bare monoclinic ZrO2(-111), ordered monolayer of the carboxylic acid C13H26O2 (R-COOH → RCOO* + H*, R = dodecyl, H* on a surface anion) by r2SCAN+rVV10 on rev-vdW-DF2 geometries (remark: not checked against measurements; a small difference, which magnifies errors) → differential reaction energy per molecule from 2.25 to 4.51 molecules/nm² (negative = favorable) -2.6 eV
Heusler InPd₂Sc, at the r2SCAN equilibrium geometry by r2SCAN meta-GGA (remark: the lattice has imaginary phonons at 295 K in one or more functionals) → resistivity–mean free path product, constant-λ approximation 9.97 ×10⁻¹⁶ Ω m²
alpha-quartz O₂Si in P3₂21, interstitial argon by HSE06 hybrid DFT → Ar–O nearest-neighbour bond length for charge 0 2.57 Å
Ru(0001), with a quarter layer of O in hcp hollows (2×2), reaction SiH3(NiPr2) → SiH3* + NiPr2* (dissociative adsorption), 1.01 nm² cell by rev-vdW-DF2//r2SCAN+rVV10 (remark: not checked against measurements; other bonds change too) → reaction energy relative to the separated reactants -0.83 eV
tetragonal Mo5Si3 in I4/mcm, r2SCAN structure by LAK → Sharvin conductance per unit area through the (001) plane 0.418 ×10¹⁵ S/m², Sharvin conductance per unit area through the (100) plane 0.492 ×10¹⁵ S/m², Sharvin conductance per unit area through the (110) plane 0.456 ×10¹⁵ S/m², Sharvin conductance per unit area through the (101) plane 0.437 ×10¹⁵ S/m², Sharvin conductance per unit area through the (111) plane 0.444 ×10¹⁵ S/m²
interstitial O in amorphous In-Zn oxide (In:Zn = 1:3), at a site where it rests at charge 0 as a peroxide ion, with O bonded to Zn at 1.98 Å, In at 2.18 Å, and O bonded to Zn at 1.94 Å, Zn at 2.08 Å, In at 2.27 Å by HSE06 (relaxed in HSE06) (remark: a learned potential made the glass; not checked against measurements, and a related check on crystals missed; one site in one model; includes a lasting rearrangement of the glass) → effective electron correlation energy (U) -0.67 eV
the aqueous equilibrium [Ga(C2H7NO)(H2O)4]³⁺ ⇌ [Ga(C2H7NO)(OH)(H2O)3]²⁺ + H⁺, ligand, in any protonation state: ethanolamine by DLPNO-CCSD(T)/CBS//B3LYP-D4 plus ωB97M-V/SMD solvation with no outer waters and a literature proton hydration energy (remark: the same calculation in ωB97M-V/SMD missed its lab check; the method's mean absolute error on like measurements is 4.4 log units) → ionisation constant pKa at 25 °C -3.1
atomic N adsorbate on Si(110) capped with one H per top Si atom, coverage 0.80 per nm², reacted: NH (with H from the surface, on Si) by rev-vdW-DF2//r2SCAN+rVV10 (remark: not checked against measurements; other products may be lower) → reactive adsorption energy from the gas (negative if exothermic) -4.65 eV
the gas-phase ion-pair formation e⁻ + AgCl(N2) → Ag(N2)⁺ + Cl⁻ + e⁻ by PBE0-D3(BJ)//ωB97X-D3(BJ) (remark: not checked against measurements) → minimum energy thermochemically required for the reaction at 0 K 7.13 eV
c-CeO₂(110) (fluorite, Fm-3m, free-standing slab, 8 cation layers), 2 H₂O adsorbed on each surface per 42 Å² cell by PBEsol on r2SCAN+rVV10 geometries (remark: the same calculation in r2SCAN+rVV10 missed its lab check) → surface energy σ (mean of both faces, relative to the crystal and free H2O at 0 K) 0.38 J/m^2, energy of adsorption on the initially bare film, per H₂O (negative when energetically favoured) -1.011 eV
reaction Ir(C2H4)2Cp(g) + 5/4 CH3OH(g) → Ir(s) + 9/2 C2H4(g) + 5/4 CO(g) by optB88-vdW//rev-vdW-DF2 (remark: this method missed its lab check, putting depositions too far uphill) → ΔEel for the reaction 1.52 eV, ΔG at 200 °C with each gas at 1 bar -1.47 eV, ΔG at 300 °C with each gas at 1 bar -2.03 eV, ΔG at 400 °C with each gas at 1 bar -2.58 eV
single Mo atom on freestanding monolayer h-BN with a single B vacancy whose 3 rim atoms are exchanged for O by r2SCAN+rVV10 (remark: not checked against measurements; assumes that the spin changes freely) → penetration barrier through the sheet from the landing site 3.26 eV
5-layer stack of MoS2 in AbA BcB CbC BcB CbC stacking, stacking listed bottom to top, anions in uppercase by HSE06 on r2SCAN+rVV10 geometries (remark: not checked against measurements) → VBM at Γ relative to the vacuum level above -5.773 eV, VBM weight on layer 1 from the bottom 6 %, VBM weight on layer 2 from the bottom 27 %, VBM weight on layer 3 from the bottom 38 %, VBM weight on layer 4 from the bottom 25 %, VBM weight on layer 5 from the bottom 5 %
rock salt GaN with Zn on 18.8% of the cation sites and compensating vacancies on 6.25% of the N sites, stress-free, one quasi-random Ga39Zn9N45 cell by r2SCAN+rVV10 → average Bader charge of Ga 1.71 e, average Bader charge of Zn 1.17 e, average Bader charge of N -1.71 e
Ag in Fm3̄m, (7 7 1̄) face, non-reconstructed, misoriented from the (110) plane by RPBE on rescaled PBEsol geometries (remark: not checked against measurements) → surface energy σ 0.65 J/m^2
Σ9 (110) twist grain boundary in bcc Mo by r2SCAN meta-GGA (remark: not checked against measurements) → work of separation, W_sep 4.86 J/m^2